First-principles data

When Sb solute in RuAl (ruthenium aluminide) (Pm-3m) (chemical-potential range limited by precipitation of the pure elements or by vacancies forming spontaneously, without other compounds as competing phases) is calculated with PBEsol on r2SCAN geometries (remark: the same calculation in r2SCAN missed its lab check; may not be converged with the cell's size; this route is in doubt), the equilibrium activation energy Q for diffusion via Ru vacancies in the Ru-rich limit, measured from its lowest-energy site is 5.95 eV and the activation energy for Ru-vacancy-mediated diffusion at equilibrium under Al-rich conditions, referenced to the most stable site is 2.79 eV. We ran optB86b-vdW on r2SCAN geometries on dissolved Sc in Ru2Al3 (I4/mmm) (rich limits set by the pure elements or spontaneous vacancies, ignoring other compounds) (remark: the same calculation in r2SCAN missed its lab check; this route is in doubt) and found that its equilibrium activation energy Q for diffusion via Ru vacancies in the Ru-rich limit, measured from its lowest-energy site is 7.36 eV, its activation energy for Al-vacancy-mediated diffusion at equilibrium under Ru-rich conditions, referenced to the most stable site is 2.94 eV, its activation energy for Ru-vacancy-mediated diffusion at equilibrium under Al-rich conditions, referenced to the most stable site is 3.31 eV and its equilibrium activation energy Q for diffusion via Al vacancies in the Al-rich limit, measured from its lowest-energy site is 4.47 eV. We ran DFT (r2SCAN) on Sn solute in RuTi (Pm-3m) (chemical-potential range limited by precipitation of the pure elements or by vacancies forming spontaneously, without other compounds as competing phases) (remark: this method missed its lab check; this route is in doubt) and found that its equilibrium activation energy Q for diffusion via Ru vacancies in the Ru-rich limit, measured from its lowest-energy site is 9.93 eV, its activation energy for Ti-vacancy-mediated diffusion at equilibrium under Ru-rich conditions, referenced to the most stable site is 4.73 eV, its activation energy for Ru-vacancy-mediated diffusion at equilibrium under Ti-rich conditions, referenced to the most stable site is 5.31 eV and its equilibrium activation energy Q for diffusion via Ti vacancies in the Ti-rich limit, measured from its lowest-energy site is 6.90 eV. We ran RPBE on r2SCAN geometries on Pt solute in RuSi (ruthenium monosilicide) (Pm-3m) (chemical-potential range limited by precipitation of the pure elements or by vacancies forming spontaneously, without other compounds as competing phases) (remark: the same calculation in r2SCAN missed its lab check; may not be converged with the cell's size; this route is in doubt) and found that its equilibrium activation energy Q for diffusion via Ru vacancies in the Ru-rich limit, measured from its lowest-energy site is 4.42 eV and its activation energy for Ru-vacancy-mediated diffusion at equilibrium under Si-rich conditions, referenced to the most stable site is 3.95 eV.